Simulation summary

When the (010) surface of RhAsS [Pca21] (17.3 Å film) is calculated with revTPSS (remark: doubtful: it includes the strain energy of another functional's geometry), the surface energy γ is 1.60 J/m2.
We ran DD-PBE0 on Se at the C position (site 2 of 2) in Ag1 C2 N3 [Pnma] (on 1 of 16 sublattice sites) (remark: doubtful) and found that its theoretical largest gap near EF is 3.049 eV.
We ran r2SCAN on the Bi1 Mo1 O4(010) surface [Pnc2] (8.1 Å thick film) and found that its net magnetization is 0.17 μB/atom.
We ran rev-vdW-DF2 on Nb1 Se1 Te2 [Pm] (remark: doubtful: the cell and its end members may not have kept one structure) and found that its enthalpy of mixing ΔH_mix from the P21/m end members NbTe3 and NbSe3 is 19.42 meV/atom.
When Fe1 P1 Ti1 [P-62m] is calculated with optB88-vdW (remark: doubtful: it includes the strain energy of another functional's geometry), the enthalpy of formation is -1.02 eV per atom.
When Al at the Si position (site 2 of 2) in ordered Sn1.5Si1.5N4 [C2] (on 1 of 6 sublattice sites) is calculated with r²SCAN+rVV10 (remark: doubtful: it includes the strain energy of another functional's geometry), the energy of substitution is 0.32 eV.
When Pt3 S8 V1 [P-3m1] is calculated with r²SCAN+D3(BJ), the cell length a is 3.503 Å and the lattice constant c is 20.79 Å.
When ordered AlP0.2Sb0.8 [Imm2] is calculated with PBEsol, the CBM effective mass is 0.40 m_e.
When neutral O in an interstitial position in Co6 Mn5 Si1 [Immm] (relative to the pure elements, supercell of 24 atoms) is calculated with HSE06 (remark: doubtful: it includes the strain energy of another functional's geometry), the formation enthalpy is 0.06 eV.
When Ni1 Rh3 [I4/mmm] is calculated with PBEsol+DMFT, the maximum dynamically screened moment of a d shell in the paramagnetic state is 0.281 Bohr magnetons and the largest equal-time local magnetic moment of any d shell is 1.304 Bohr magnetons.
When As1 Cd2 P3 Sn2 [C2] is calculated with PBEsol, the average volume per atom is 25.8 Å³ per atom.
When a neutral missing Cu atom in Cr3 Cu2 Sb1 Se8 [R-3m] (28 atoms per supercell) is calculated with r2SCAN, the density of electronic states g(E) within roughly 0.4 eV on either side of the Fermi level is 0.354 states/eV per atom, the spin polarization P close to the Fermi level is 25.71 %, the total spin moment ms of the cell is 16.68 Bohr magnetons and the highest spin moment of any atom is 3.002 Bohr magnetons.
When the (100) surface of MgLaNO [Pca21] (11.4 Å film) is calculated with r²SCAN+D3(BJ)-ATM, the ionization potential (IP) is 3.59 eV.
We ran LDA on the Ag1 Al2 Mn1(110) surface [P4/mmm] (3.9 Å thick film) and found that its net magnetization is 0.79 μB/atom.
We ran PBEsol on SrMg9Pd3 [P-1] and found that its cell length a is 5.609 Å, its lattice parameter b is 7.349 Å and its lattice constant c is 7.504 Å.
When LaCuCoP2 [I-4m2] is calculated with PBEsol, the density of electronic states g(E) within roughly 0.4 eV on either side of the Fermi level is 0.621 states/eV per atom.
Experiment gives bulk Sc5 Si3 (P63/mcm) a band gap of 0 eV (metallic, no gap). We ran r2SCAN on the Sc5 Si3(101) surface [I4/mcm] (9.5 Å thick film) and found that its theoretical bandgap is 0.00 eV.
We ran PBEsol+DMFT on a neutral missing O atom (3-fold site) in Mn1 O4 W1 [Cmcm] (36 atoms per supercell) (remark: not the ground state) and found that its maximum dynamically screened moment of a d shell in the paramagnetic state is 4.833 Bohr magnetons and its largest equal-time local magnetic moment of any d shell is 4.851 Bohr magnetons.
When the (001) surface of WIr8 [I4/mmm] (3.8 Å film) is calculated with vdW-DF3-opt1, the work function φ is 5.76 eV.
We ran HSE03 on HfZr4Zn3 [P4/mmm] and found that its density of electronic states g(E) within roughly 0.4 eV on either side of the Fermi level is 0.647 states/eV per atom.
We ran r²SCAN-L on Co at the Fe position in Fe1 Ir1 V6 [Pm-3] (on 1 of 4 sublattice sites) and found that its density of electronic states g(E) within roughly 0.4 eV on either side of the Fermi level is 0.806 states/eV per atom.
We ran r2SCAN on Ge1 In2 La3 [P-3m1] and found that its enthalpy of formation is -0.69 eV per atom.
We ran mBEEF on a (101) film of Ti5Sb3 (about 7 Å thick, with Hf for the outermost Ti) and found that its work function φ is 3.89 eV.
When the (11-20) surface of YScPd4Sn2 [R-3m] (11.6 Å film) is calculated with LDA, the density of electronic states g(E) within roughly 0.2 eV on either side of the Fermi level is 0.489 states/eV per atom.